Calculated properties

Q: What does r2SCAN+rVV10 give for one NH3 molecule in hydrogenated amorphous silicon carbonitride (SiCN:H) with 21% H (modelled as Si46N32C26H28) (at one cell's lowest site, centred 1.89 Å from the nearest atom of the undisturbed glass, closest contact H to H 1.30 Å) (remark: not checked against measurements; the glass is a bond-switching model; bonds of the glass change; for the intact gas, which may also react with the glass)?
A: The solution energy (relative to the free gas, negative if bound) is -0.59 eV and the E<sub>sol</sub>(with ZPE) − E<sub>sol</sub>(without ZPE) is 0.14 eV.

Q: What does r²SCAN give for an Mo atom dissolved interstitially in amorphous Zn<sub>2</sub>SiO<sub>4</sub> (charge state q = 0, lowest-energy site per supercell, averaged over supercells) (remark: not checked against measurements; a learned potential made the glass; charge or spin leaves the guest in some cells; an electronic state is unsure)?
A: The solution energy relative to bulk Mo is 2.13 eV and the solution energy with a gas-phase Mo atom as reference is -3.48 eV.

Q: What does PBEsol on rescaled r2SCAN geometries give for P trapped at a vacancy of Ti in TiSi2 in Fddd (P next to 7 Si and 4 Ti, one Si atom moved from its own site to a site of Ti, including the vacancy's formation, P taken from P2 gas, removed Ti referred to the pure element) (remark: not checked against measurements)?
A: The energy of solution ΔE<sub>sol</sub> (ZPE not included) is 2.67 eV and the ZPE-corrected solution energy (ZPE from r2SCAN) is 2.69 eV.

Q: What does PBEsol on rescaled r2SCAN geometries give for the bound vacancy–boron pair in Ir in Fm-3m (B neighboring 5 Ir, incl. vacancy formation, μ_B from B<sub>2</sub>H<sub>6</sub> with H<sub>2</sub> as product) (remark: not checked against measurements)?
A: The energy of solution ΔE<sub>sol</sub> (ZPE not included) is 1.71 eV and the ZPE-corrected solution energy (ZPE from r2SCAN) is 1.37 eV.

Task: estimate the RPBE on r2SCAN geometries result for Ge substituting for Ta in TaSi<sub>2</sub> (tantalum silicide) in P6<sub>2</sub>22 (remark: not checked against measurements).
Answer: dissolution energy of Ge with elemental bulk Ge and Ta as reference states 4.59 eV

Task: estimate the RPBE on rescaled r2SCAN geometries result for interstitial N in RuAl in Pm-3m (most stable site, N next to 2 Al and 4 Ru, N taken from NH3 with release of H2) (remark: not checked against measurements).
Answer: energy of solution ΔE<sub>sol</sub> (ZPE not included) 1.83 eV and ZPE-corrected solution energy (ZPE from r2SCAN) 1.43 eV

Q: What does RPBE on r2SCAN geometries give for Pt on Cu's site in CuAl2 in I4/mcm (rich limits set by the pure elements or spontaneous vacancies, ignoring other compounds) (remark: not checked against measurements)?
A: The solution energy of Pt under Cu-rich conditions, relative to bulk Pt is -1.70 eV and the solution energy of Pt under Al-rich conditions, relative to bulk Pt is -2.15 eV.

Q: What does RPBE on r2SCAN geometries give for W substituting for Si in MoSi<sub>2</sub> (molybdenum silicide) in I4/mmm (chemical potentials bounded by the elemental phases or spontaneous vacancy formation, competing compounds not considered) (remark: not checked against measurements; may not be converged with the cell's size)?
A: The solution energy of W under Mo-rich conditions, relative to bulk W is 2.77 eV and the solution energy of W under Si-rich conditions, relative to bulk W is 3.46 eV.

Q: What does PBEsol on r2SCAN geometries give for a Ta interstitial defect in Ti<sub>2</sub>N (titanium nitride) in P4<sub>2</sub>/mnm (remark: not checked against measurements; it pushes an atom of Ti off its site)?
A: The solution energy of Ta relative to bulk Ta is 5.36 eV.

Q: What does HSE06 on r2SCAN geometries give for an extra lanthanum atom in amorphous hydrogenated silicon carbide (a-SiC:H) with H content of 42% (charge state q = 0, lowest-energy site per supercell, averaged over supercells) (remark: not checked against measurements; the glass is a bond-switching model; charge or spin leaves the guest in some cells; the glass settled further in some cells)?
A: The solution energy with a gas-phase La atom as reference is -2.81 eV.

Task: estimate the rev-vdW-DF2 on r2SCAN+rVV10 geometries result for one H2 molecule in hydrogenated amorphous SiC with 42 atomic percent hydrogen (simulated as Si<sub>40</sub>C<sub>44</sub>H<sub>60</sub>) (most favorable site in one cell, center to nearest glass atom 2.15 Å before insertion, shortest contact after insertion 2.08 Å for H–H) (remark: not checked against measurements; the glass is a bond-switching model).
Answer: solution energy (relative to the free gas, negative if bound) -0.01 eV

Task: estimate the PBEsol on r2SCAN geometries result for Si on N's site in Nb2N in P-31m (the lowest of the inequivalent sites, rich limits set by the pure elements or spontaneous vacancies, ignoring other compounds) (remark: not checked against measurements).
Answer: solution energy of Si under Nb-rich conditions, relative to bulk Si 1.60 eV and solution energy of Si under N-rich conditions, relative to bulk Si 4.82 eV

Task: estimate the r2SCAN+rVV10 result for one H2O molecule in methyl-terminated OSG (SiCOH) with Me/Si = 1.0 (Si<sub>22</sub>C<sub>22</sub>O<sub>33</sub>H<sub>66</sub> cell) (lowest-energy interstitial site of one cell, centre 2.04 Å from the nearest pristine host atom, shortest contact with the host H···O 1.90 Å) (remark: not checked against measurements; the glass is a bond-switching model).
Answer: solution energy (relative to the free gas, negative if bound) -0.57 eV and E<sub>sol</sub>(with ZPE) − E<sub>sol</sub>(without ZPE) 0.10 eV

Task: estimate the PBEsol on r2SCAN geometries result for Al substituting for C in MoC (molybdenum carbide) in P-6m2 (chemical potentials bounded by the elemental phases or spontaneous vacancy formation, competing compounds not considered) (remark: not checked against measurements).
Answer: solution energy of Al under Mo-rich conditions, relative to bulk Al 4.99 eV and solution energy of Al under C-rich conditions, relative to bulk Al 5.44 eV

Task: estimate the PBEsol on r2SCAN geometries result for an Bi atom dissolved interstitially in amorphous Si<sub>3</sub>N<sub>4</sub> (defect charge -1, E<sub>F</sub> at mid-gap, mean over cells (lowest-energy site in each)) (remark: not checked against measurements; a learned potential made the glass; the guest binds to a flaw of the glass in some cells).
Answer: solution energy relative to bulk Bi 3.77 eV and solution energy with a gas-phase Bi atom as reference 0.87 eV

Q: What does PBEsol on r2SCAN geometries give for an extra Na atom in amorphous SiO2 of ordinary density, built by bond switching (charge +1, Fermi level at mid-gap, mean over cells' lowest sites) (remark: not checked against measurements; the glass is a bond-switching model)?
A: The solution energy relative to bulk Na is -1.66 eV and the solution energy with a gas-phase Na atom as reference is -2.81 eV.